Simulation summary

a free-standing (010) film of 7 cation layers cut from monoclinic (P21/c) HfO2, bare by r²SCAN+rVV10 (remark: not checked against measurements) → cation-plane spacing d(1–2), numbered from the outermost plane, mean of top and bottom 2.380 Å, cation-plane spacing d(2–3), numbered from the outermost plane, mean of top and bottom 2.631 Å, cation-plane spacing d(3–4), numbered from the outermost plane, mean of top and bottom 2.583 Å
free-standing Hf0.5Zr0.5O2 slab (parent phase: antipolar orthorhombic Pbca, orientation: (100), cation layers: 5), indices in the a, b, c = 10.0, 5.2, 5.1 Å setting, Hf/Zr alternating plane by plane, adsorbate-free by r²SCAN+rVV10 (remark: not checked against measurements) → interlayer separation Δz between cation planes 1 and 2 (plane 1 on the higher-vacuum-level side) 2.685 Å, interlayer separation Δz between cation planes 2 and 3 (plane 1 on the higher-vacuum-level side) 2.290 Å, interlayer separation Δz between cation planes 3 and 4 (plane 1 on the higher-vacuum-level side) 2.703 Å, interlayer separation Δz between cation planes 4 and 5 (plane 1 on the higher-vacuum-level side) 2.262 Å